First-principles data

Task: estimate the rev-vdW-DF2 result for solid Fe(C9H15O2)3 (C9H15O2 has SMILES CCCCC(C(C)=O)=C(C)[O-]) (hypothetical molecular crystal built by substitution into the Co analogue's structure, P-1, 2 f.u. per primitive cell).
Answer: average Fe-O bond distance 2.008 Å, shortest intermolecular d(O···H) 2.36 Å, min. intermol. H-H dist. 2.17 Å, min. intermol. C-C dist. 3.37 Å and shortest intermolecular d(Fe···C) 4.34 Å